First-principles data

HSE06+D4 run on Al₃PAs₂ (space group Imm2) finished: calculated lowest direct band-gap energy E_dir = 2.289 eV
PBEsol run on α-TeO₂ (space group P4₁2₁2), (100)-plane biaxial strain: +3%, cell clamped out of plane finished: E_strain = 6.841 meV/atom, average in-plane normal stress (+ tensile, − compressive) = 2.556 GPa
PET-OMAD-S (machine-learned potential) run on ZrSe₂ (space group Fm-3m) finished: wavenumber of the lowest-lying optical phonon at the Brillouin zone centre (negative if imaginary) = 111.5 cm-1
r2SCAN run on LaHfNO₂ (space group I2₁2₁2₁) finished: formation energy per atom = -3.1 eV atom⁻¹
PBE+D3(BJ) run on HfCl₄ (space group P2/c), (001)-plane biaxial strain: +1.5%, cell clamped out of plane finished: E_strain = 0.303 meV/atom, average in-plane normal stress (+ tensile, − compressive) = 0.308 GPa
PBEsol run on ordered SnS₁.₂₅Se₀.₇₅ (space group Cm), uniaxially strained by +0.8% along [100] finished: E_strain = 0.285 meV/atom, uniaxial stress (tension positive) = 0.502 GPa
revTPSS run on VSn2 (space group P6222) finished: magnetization M = 0.3 μB/atom
PBE run on Sn₂Cu (space group I4/mmm) finished: mass per unit volume = 7.527 g cm⁻³, mean NN distance = 2.888 Å, unit-cell edge length a = 3.214 Å, unit-cell edge length c = 12.85 Å, avg. NN distance at the Sn site (12 neighbors) = 3.245 Å
PBE0 run on cubic K₃Bi, ε = +2% along [110], all other strain components zero finished: calculated electronic band gap = 1.3 eV
r2SCAN0 run on NaCuSe (space group P4/nmm) finished: calculated electronic band gap = 2.2 eV
PBE run on Zr₂HF (space group P-4m2) finished: formation energy per atom = -1.2 eV atom⁻¹
PBEsol run on Ni₃Ag₃Sb₂ (space group P4mm) finished: mass per unit volume = 9.918 g cm⁻³, mean NN distance = 2.660 Å, unit-cell edge length a = 3.955 Å, unit-cell edge length c = 7.954 Å, average first-shell bond length around the Ni site = 2.674 Å